| Crystal | Case | Method | Remark | Result |
|---|---|---|---|---|
| a Ge vacancy with added 3 H near the interface of pseudomorphic Si0.5Ge0.5 on Si(001) | 3.5 Å into the Si0.5Ge0.5 from interface 1 | TASK | one site in one model; one charge is only metastable; the same calculation in HSE06 missed its lab check | thermodynamic charge-state transition energy (+1/0) from the valence band top of Si0.5Ge0.5 -0.33 eV |
| H-decorated V_O near the interface of SiO2 on relaxed (unstrained) Si0.5Ge0.5(001) | 0.0 Å into the a-SiO2 from interface 1 | HISS | one site in one model; a metastable level in HSE06; the same calculation in HSE06 missed its lab check | thermodynamic charge-state transition energy (+1/0) from the valence band top of Si0.5Ge0.5 0.72 eV; thermodynamic charge-state transition energy (0/-1) from the valence band top of Si0.5Ge0.5 0.48 eV |